| Formula | System | Functional | Remark | in-plane surface stress τ in the direction of the 2.90 Å cell vector (positive in tension) [N/m] | Surface stress perpendicular to the 2.90 Å cell edge (tensile positive) [N/m] | Magnitude of the shear component of the surface stress along the 2.90 Å axis [N/m] |
|---|---|---|---|---|---|---|
| free-standing Al$_2$O$_3$(-201) (θ parent phase, C2/m, thickness of 10 cation layers) | indexed on a 11.8 × 2.9 × 5.6 Å cell, bare | r2SCAN+rVV10 | not checked against measurements | -4.14 | -1.72 | 0.00 |